C10H14O2 [P2_1/c, monoclinic] was studied in HSE06, where its calculated VBM–CBM gap equals 4.4 eV.
Within r2SCAN, HgCo(SCN)4 [I-4] is found to have an electron eff. mass (ab plane) of 5.0 m_e and a conduction-band effective mass along c of 9.3 m_e.
the Sc-Mg-Mo compound ScMgMo [P4/nmm, tetragonal] was studied in r2SCAN, where its reflectance trough wavelength equals 580 nm and its dip reflectivity R_dip equals 56 %.
Within r2SCAN shifted to the HSE06 gap + SOC, BiC3N3H6S6 [P-1] is found to have a refractive index at 589 nm in a direction 49° from the a axis of 2.30, a n(589 nm) at 32° from c of 2.56 and a refractive index at 589 nm in a direction 41° from the a axis of 2.71.
Within r2SCAN+rVV10, the La-Pd-Bi compound LaPdBi [P6_3/mmc, hexagonal] is found to have a size of the Pd NMR quadrupolar coupling C_Q of 165 MHz, a highest-frequency Pd NQR line of 49.5 MHz, a bismuth electric field gradient (V_zz) of -21.3 ×10²¹ V/m², an asymmetry parameter η of the Bi EFG tensor of 0.00, a size of the Bi NMR quadrupolar coupling C_Q of 218 MHz and a highest-frequency Bi NQR line of 36.3 MHz.
Within r2SCAN, LaCu9Zn2 [I41/amd] is found to have a size of the Zn NMR quadrupolar coupling C_Q of 7.05 MHz and a highest-frequency Zn NQR line of 2.02 MHz.
the titanium niobium oxide TiNbO4 [Cmmm, orthorhombic] was studied in r2SCAN+U, where its bulk elastic modulus equals 205 GPa.
CdZn2AsI3 [Pm, monoclinic] was studied in r2SCAN+rVV10, where its Cd 4d orbital occupancy per atom equals 10, its barycentre of the filled part of the Cd 4d band referenced to the valence band edge E_v equals -8.25 eV, its Zn 3d orbital occupancy per atom equals 10, its barycentre of the filled part of the Zn 3d band referenced to the valence band edge E_v equals -6.60 eV, its As 4s orbital occupancy per atom equals 1.8 and its barycentre of the filled part of the As 4s band referenced to the valence band edge E_v equals -10.20 eV.
NaLaTe2O8 [I-4] was studied in r2SCAN, where its m_h* (ab plane) equals 9.9 m_e and its hole effective mass along the c axis equals 37 m_e.
Within r2SCAN+rVV10, the yttrium indium chloride YIn3Cl6 [P2_1/c, monoclinic] is found to have an atomic volume of 30 A^3/atom.
the iron iridium oxide FeIrO4 [I4_1md, tetragonal] was studied in r2SCAN+U, where its calculated VBM–CBM gap equals 0.0 eV.
Within r2SCAN, Sm3Re2O9 [P-1] is found to have a ⟨q_Bader⟩(Sm) of 2.26 e, a ⟨q_Bader⟩(Re) of 2.19 e and a ⟨q_Bader⟩(O) of -1.24 e.
Within r2SCAN+U, MgFeP2O7 [P-1, triclinic] is found to have an elastic modulus c11 of 147 GPa, an elastic modulus c12 of 89.1 GPa, an elastic modulus c13 of 74.4 GPa, an elastic modulus c22 of 271 GPa, an elastic modulus c23 of 67.9 GPa and an elastic modulus c33 of 197 GPa.
the strontium palladium tin phosphide SrPd4SnP2 [P4/mmm, tetragonal] was studied in r2SCAN, where its shear modulus G equals 34.7 GPa, its E-modulus equals 94.9 GPa, its Poisson coefficient equals 0.37, its ρ equals 7.89 g cm⁻³, its inverse volume compressibility equals 117 GPa and its A_U equals 1.5.
C17H15ClO2 [P2_1, monoclinic] was studied in r2SCAN+rVV10, where its formation energy relative to the convex hull equals 201 meV/atom, its cohesive energy per atom equals 5.07 eV per atom and its ρ equals 1.45 g cm⁻³.
the scandium vanadium indium nitride Sc4V2In3N3 [C2/c, monoclinic] was studied in r2SCAN, where its ⟨q_Bader⟩(Sc) equals 1.61 e, its ⟨q_Bader⟩(V) equals 1.07 e, its ⟨q_Bader⟩(In) equals -0.94 e and its ⟨q_Bader⟩(N) equals -1.92 e.